Crystal  Functional  Remark  Thermochemical threshold energy at 0 K [eV]
gas-phase dissociative electron attachment e⁻ + Sn(nBu)Cl3 → SnCl3⁻ + nBu  PBE0-D3(BJ)//ωB97X-D3(BJ)  not checked against measurements  -1.25